Computed values

[DFT (PBEsol)] Nb3V5 (Cmmm) (remark: without LO-TO splitting): highest-frequency Γ mode without LO–TO splitting = 248 cm-1